Computed values

With r2SCAN+rVV10, we obtain for the etch step (*O)SiF3 + *Si-F → *O-*Si + SiF4(g) (SiF4 leaving, with a neighbour's F; once the site has reacted with 1 HF) on α-quartz SiO2(0001) with 9.7 F per nm² (1.44 nm² cell) (remark: charges from the smooth valence density) a Bader charge of the reacting O atom at the transition state of -1.62 e and a Bader charge of the reacting F atom at the transition state of -0.85 e.

With r2SCAN+rVV10, we obtain for the reaction O-H* + Ta(NMe2)5 → O-Ta(NMe2)4* + HNMe2 (first ligand exchange) on hydroxylated hexagonal-phase La2O3 (0001) (OH coverage = 10.0 nm⁻²) (lateral cell area of 1.20 nm²) a Bader charge of the reacting O atom at the transition state of -1.33 e, a Bader charge of the reacting H atom at the transition state of 0.55 e, a Bader charge of the reacting Ta atom at the transition state of 2.74 e and a Bader charge of the reacting N atom at the transition state of -1.22 e.

With r2SCAN+rVV10, we obtain for the reaction O-H* + O-Si(SiCl3)Cl2* → (O)2Si(SiCl3)Cl* + HCl (later ligand exchange; following O-H* + Si2Cl6 → O-Si(SiCl3)Cl2* + HCl; the grafted Si is bonded to one OH of the surface; SiCl3 = trichlorosilyl) on hydroxylated monoclinic HfO2(-111), with 2.3 terminal OH and 2.3 bridging OH per nm² (1.31 nm² cell) (remark: a surface group had already gained or lost an atom, unlike in the equation; the saddle covers only part of the step; the starting fragment isn't quite the equation's; charges from the smooth valence density) a Bader charge of the reacting O atom at the transition state of -1.45 e, a Bader charge of the reacting H atom at the transition state of 0.54 e, a Bader charge of the reacting Si atom at the transition state of 2.12 e and a Bader charge of the reacting Cl atom at the transition state of -0.60 e.